According to optPBE-vdW, CoSn [P21/m] has a density of states N(E) averaged over approximately EF ± 0.2 eV of 1.087 states/eV per atom and a Fermi velocity averaged over the Fermi surface of 2.312 10⁵ m/s.
According to HSE06 hybrid DFT, Al4Ga2Sb5As [R3] has an E_f of -0.31 eV/atom.
According to HSE06 hybrid DFT, Rb5TlC2O6F2 [Pm] has a largest normal-mode wavenumber at the simulation cell's Brillouin-zone center of 1482 cm⁻¹.
According to r2SCAN meta-GGA, AuCuF6 [R-3] ([0001]–[11-20] shear strain: +1.5%) has an elastic strain energy of 0.285 meV atom⁻¹ and a shearing stress (τ) of 0.430 GPa.